1. monoclinic GaAl3S6 (No. 8), (010) slab, 3.6 Å thick film: HSE06@PBE electron affinity 3.60 eV
2. InGaAl2Sb4 (Cm), (010) surface, 11.0 Å film: r2SCAN electron affinity 4.15 eV
3. CsRbTiF6 (P3m1), (11-20) surface, 9.1 Å film: PBEsol electron affinity 3.49 eV
4. MgSiO3 (R3c), (11-20) surface, 7.3 Å film: PBE electron affinity 3.10 eV
5. tetragonal PbF4 (No. 139), free-standing 2D crystal, 3 monolayers: PBE0@PBE electron affinity 7.92 eV
6. Hf4PtS8Se2 (Cm), sheet, 1 layer: PBE+D3(BJ) electron affinity 4.97 eV
7. rhombohedral In2TeSe (No. 160), free-standing 2D crystal, 1L: PBE+D3 (remark: doubtful) electron affinity 4.42 eV
8. tetragonal KMgBi (No. 129), (100) slab, 12.2 Å thick film: BLYP electron affinity 2.54 eV
9. orthorhombic PbSe (No. 63), free-standing 2D crystal, 4 monolayers: optB88-vdW electron affinity 3.66 eV; vs measured: PbSe (Fm-3m): electron affinity = 4.2 eV
10. P-AuBr, free-standing 2D crystal, 2 monolayers: SCAN electron affinity 3.64 eV
11. GaS (P63mc), sheet, 3 layers: r²SCAN+rVV10 electron affinity 3.91 eV
12. AlCl3 (C2/m), sheet, 2 layers: PBE0@PBE electron affinity 1.64 eV
13. rhombohedral GaAl3Sb4 (No. 160), (11-20) slab, 8.7 Å thick film: HSE06 electron affinity 3.94 eV
14. trigonal Al2GaP2As (No. 156), (11-20) slab, 7.8 Å thick film: PW91 electron affinity 4.30 eV
15. monoclinic HfSnSe4 (No. 12), free-standing 2D crystal, 2 monolayers: HSE06@PBE electron affinity 4.96 eV
16. orthorhombic NbVO5 (No. 31), (100) slab, 5.6 Å thick film: PBE electron affinity 5.08 eV